DFT results

With r2SCAN+rVV10, we obtain for the Ti-Rh compound TiRh (P4/mmm) a spin moment of Ti of 0.26 μB.
With r2SCAN+rVV10, we obtain for A15 Ti3Ir a spin moment of Ti of 0.33 μB.